Computed values

Fe5NbO10 (P-1) by r²SCAN+U, with HSE06's ε∞ -> wavenumber of the highest vibrational mode at the Brillouin zone center with TO–LO splitting 795 1/cm, maximum principal refractive index n_max 2.49
yttrium orthoferrite (R3c) by r²SCAN+U, with HSE06's ε∞ -> wavenumber of the highest vibrational mode at the Brillouin zone center with TO–LO splitting 671 1/cm
Gd₂AlSbO₇ (Imma) by r²SCAN, with HSE06's ε∞ -> wavenumber of the highest vibrational mode at the Brillouin zone center with TO–LO splitting 770 1/cm
PbVO3 (P21/m) by r²SCAN+U, with HSE06's ε∞ -> wavenumber of the highest vibrational mode at the Brillouin zone center with TO–LO splitting 968 1/cm
MnTa2O6 (P42/mnm) by r²SCAN+U, with HSE06's ε∞ -> wavenumber of the highest vibrational mode at the Brillouin zone center with TO–LO splitting 882 1/cm, Δn(0) 0.47
BaSr3Mn4O12 (R-3m) by r²SCAN, with HSE06's ε∞ -> wavenumber of the highest vibrational mode at the Brillouin zone center with TO–LO splitting 772 1/cm, maximum principal refractive index n_max 2.75
NiTaVO6 (C2/m) by r²SCAN, with HSE06's ε∞ -> wavenumber of the highest vibrational mode at the Brillouin zone center with TO–LO splitting 903 1/cm, Δn(0) 1.82
Gd₂W₄O₁₅ (P2₁/c) by r²SCAN, with HSE06's ε∞ -> wavenumber of the highest vibrational mode at the Brillouin zone center with TO–LO splitting 1013 1/cm, width of the negative-permittivity region between 770 and 1250 cm⁻¹ 47 1/cm